| Formula | Symmetry | Functional | Average volume per atom [Å3/atom] |
|---|---|---|---|
| BaNi2P2 | I4/mmm | DFT-r2SCAN | 18.4 |
| Li4FeCr3O8 | P-4m2 | PBE+U | 9.0 |